{"compound": "the gas-phase reaction SiH2Me2 + HF → SiH2MeF + CH4", "method": "r2SCAN-D4//PBE0-D3(BJ)", "enthalpy change of the reaction at 298 K [kJ/mol]": -141.2}
{"compound": "N2/Ge(100) adsorption system, bare p(2×2) substrate with buckled dimers", "system": "undissociated, 0.78 molecules/nm²", "method": "HSE06-D3//r2SCAN+rVV10", "remark": "the same calculation in r2SCAN+rVV10 missed its lab check", "E_ads (negative for stable adsorption) [eV]": -0.18}